Computed values

Within r2SCAN+rVV10, the ligand transfer O* + SOBr2 → O-SOBr* + Br*, which hands Br to a top Zn atom (originally bonded to 3 O) on clean wurtzite ZnO(10-10) surface (1.34 nm² surface cell) (remark: other bonds change too; the saddle covers only a later part of the step) is found to have an interatomic Br-Zn distance in the activated complex (bond made by the reaction) of 3.01 Å, an interatomic S-O distance in the activated complex (bond made by the reaction) of 1.53 Å, an interatomic S-Br distance in the activated complex (bond cleaved by the reaction) of 2.89 Å and a minimum possible magnitude of the TS imaginary frequency of 18 cm⁻¹.